Computed values

In2CdSe4 in P-42m, No. 111, -3.6% uniaxial strain along [100]
functional: DFT (PBEsol)
remark: doubtful
static dielectric constant κ: 12

beta-Lu2Si2O7, +1.2% uniaxial strain along [100]
functional: DFT (PBEsol)
static dielectric constant κ: 9

AlGa2PAs2 in P3m1, No. 156
functional: DFT (PBE)
remark: doubtful
static dielectric constant κ: 14

Cu2BaO2 in I41/amd, No. 141
functional: DFT (PBE)
static dielectric constant κ: 17